First-principles data

Formula  Space group  Case  Theory  Remark  Result
bare W(110)  -  tetrakis(dimethylamido)hafnium adsorbed on a full inhibitor layer of pyrrole (bound by pyrrole → C4H4N* + ½ H2; 4.7 per nm²), 1.48 nm² cell, gas at 10 Pa  transition-state theory on optB88-vdW//r2SCAN+rVV10  not checked against measurements; with estimated vibrations  log₁₀ of the equilibrium fractional surface coverage of the undissociated molecule at 250 °C, reactions excluded -3.8
t-KNbO3(001) (space group P4mm) between TiC(001) electrodes in short circuit  -  17 cation planes thick, ending in NbO2, rock-salt TiC strained to fit the film, abrupt single-domain model  LDA on r2SCAN+rVV10 geometries  the same calculation in HSE06 missed its lab check; the electrode is strained by up to 8.1%; sensitive to the k-mesh; carriers spilled into the film in r2SCAN+rVV10, so barriers and fields reflect a pinned band edge, not the interface  n-type SBH (polarization away from the interface) -0.16 eV; Schottky barrier for electrons ΦBn (P toward the contact) -0.46 eV; p-type SBH (polarization away from the interface) 1.68 eV; depth of the valence-band maximum below the electrode Fermi level (P toward the interface) 1.98 eV
Ti–N bond scission in Ti(OH)3-NH2 (oxidized Ti nitride surface cluster) by aqueous H2O2 with retention of the O–O bond  -  3 additional explicit water molecules, 1 M etchant, pathway in which the metal first binds the incoming group  ωB97M-V/SMD//B3LYP-D4  this method missed its lab check; includes the metal's uptake of water; the metal may hold too few waters  relative Gibbs energy of the pre-reactive complex (25 °C, separated reactants as zero) -7.8 kJ mol⁻¹; first transition-state free energy referenced to the reactants at infinite separation (titanium–oxygen bond formation, 25 °C) -0.2 kJ mol⁻¹; relative free energy ΔG of IM1 at 25 °C (bond still intact, new ligand other than water at the metal centre, separated reactants taken as zero) -9.8 kJ mol⁻¹; ΔG(separated reactants → TS2) at 25 °C (H transfer) 39.6 kJ mol⁻¹; free energy of intermediate 2, with the bond unbroken and a new non-aqua ligand on the metal centre, relative to the isolated reactants at 25 °C -12.4 kJ mol⁻¹; Gibbs free energy of TS3 (Ti–O bond formation with H transfer) relative to the separated reactants at 25 °C -12.2 kJ mol⁻¹
C  Fd-3m  shear plane (111), shear direction [11-2], remaining stresses zero  HSE06 on r2SCAN geometries  on a coarse k-mesh that may miss the band edges  bandgap at the r2SCAN peak stress 0.00 eV
Mn_S in free-standing monolayer 2H-WS2  -  -  r2SCAN+rVV10  such values missed their lab check  (0/+) level relative to the valence band maximum 0.04 eV; (0/+) level's depth below the conduction band minimum 1.93 eV; absolute (+1/0) transition level (vacuum level = 0) -5.91 eV; (-/0) level relative to the valence band maximum 2.02 eV; (-/0) level's depth below the conduction band minimum -0.05 eV; absolute (0/-1) transition level (vacuum level = 0) -3.93 eV
gaseous SiI2⁻  -  doublet, anion of: diiodosilylene  ωB97X-D3(BJ)  -  net Hirshfeld charge on the Si atom -0.27 e; Hirshfeld charge per I atom -0.37 e; Hirshfeld spin density on Si 0.81; Hirshfeld spin density on each iodine atom 0.10
polar orthorhombic (Pca21) Hf0.75Zr0.25O2 with uncompensated vacancies on 1.56% of the O sites  -  stress-free, one quasi-random Hf24Zr8O63 cell, single domain, axis 1 the long one and 3 along the polarization as counted from fluorite  GGA-PBEsol  not checked against measurements  piezoelectric tensor component e33 -1.54 C/m²; piezoelectric tensor component e31 -1.46 C/m²; piezoelectric tensor component e32 -1.47 C/m²; piezoelectric tensor component e15 -0.22 C/m²; piezoelectric tensor component e24 0.71 C/m²
a shorted capacitor of polar (Pca21) Hf0.5Zr0.5O2 (001) between W(110) electrodes  -  8 cation planes thick, ordered alloy, bcc W strained to fit the film, abrupt single-domain model, polarization counted from cubic fluorite, with 1/6 O removed for each outermost cation at its top interface  PBEsol on r2SCAN+rVV10 geometries  not checked against measurements  up-minus-down polarization difference in n-type SBH, averaged over both electrodes -0.05 eV; energy per unit area for upward polarization relative to downward 0.09 J m-2
amorphous In-Ga-Zn-O (In:Ga:Zn = 4:1:1)  -  O atom (bonded to 4 In; to 3 In without the defect; 2.47 Å from the defect) at an O vacancy holding two H (charge 0; as two H on metals; the missing O was bonded to 4 In; nearest metals In at 2.2 Å, In at 2.2 Å, In at 2.2 Å, In at 2.3 Å and In at 3.7 Å)  LAK on r2SCAN geometries  such values missed their lab check; a learned potential made the glass; includes a lasting rearrangement of the glass  ¹⁷O NMR quadrupolar coupling parameter C_Q 2.47 MHz
Si  Fd-3m  interstitial O at the coherent twin boundary on (111), charge 0  r2SCAN (VASP)  -  net atomic charge of O from Bader analysis, lowest-energy site in the fault -1.7 e; minimum O–Si separation for the most stable site within the fault 1.609 Å; Bader charge of O far from the fault -1.7 e; shortest O–Si bond length far from the fault 1.609 Å; relaxation volume Ω_rel in the bulk-like region distant from the fault 12.5 Å3
amorphous In-Ga-O with In:Ga = 1:2  -  O atom (neighbours Ga at 1.83 Å (which has 5 O), Ga at 1.90 Å (5 O), In at 2.11 Å (4 O); 3.2 Å from the defect) at an O vacancy (charge +1; the missing O was bonded to 1 In and 3 Ga; nearest metals Ga at 2.1 Å, In at 2.1 Å, Ga at 2.2 Å, Ga at 2.4 Å and Ga at 3.2 Å)  HSE06 on r2SCAN geometries  not checked against measurements; a learned potential made the glass; it may ionize in a larger cell; this form is never the stable one in HSE06  Fermi contact coupling A_iso of ¹⁷O -85.0 MHz; principal ¹⁷O hyperfine coupling constant of smallest magnitude -73.0 MHz; intermediate-magnitude ¹⁷O A-tensor principal component -74.0 MHz; largest-magnitude ¹⁷O A-tensor principal component -108 MHz
Zn-doped anatase TiO2 with 1 Zn substituting for Ti and 1 oxygen vacancy per 16 formula units  -  most favorable arrangement found, cell and ions relaxed, space group Pm, axes referred to ideal anatase, a ≤ b  PBEsol on r2SCAN+rVV10 geometries  not checked against measurements  ⟨Z*aa⟩ of Ti 6.45 e; average Born dynamical charge of Ti along b 6.01 e; mean Born effective charge Z*cc of Ti 5.60 e; ⟨Z*aa⟩ of Zn 2.75 e; average Born dynamical charge of Zn along b 1.93 e; mean Born effective charge Z*cc of Zn 2.84 e